First-principles data

an O vacancy near the interface of orthorhombic Hf₀.₅Zr₀.₅O₂(100) on amorphous SiO₂ (orthorhombic Hf₀.₅Zr₀.₅O₂ side, distance to interface 2 = 1.8 Å) was studied in HSE (remark: one site in one model; a metastable level; this method missed its lab check), where its transition level above valence band of orthorhombic Hf0.5Zr0.5O2 (0/-1) equals 5.01 eV and its transition level above valence band of orthorhombic Hf0.5Zr0.5O2 (-1/-2) equals 4.91 eV.
an O vacancy with 2 La in place of Hf and Zr beside it near the interface of orthorhombic Hf0.5Zr0.5O2(100) on amorphous Al2O3 (d_int = 0.0 Å (in a-Al₂O₃, from interface #1)) was studied in HISS (remark: one site in one model; the same calculation in HSE06 missed its lab check), where its transition level above valence band of orthorhombic Hf0.5Zr0.5O2 (0/-1) equals 5.62 eV and its transition level above valence band of orthorhombic Hf0.5Zr0.5O2 (-1/-2) equals 5.90 eV.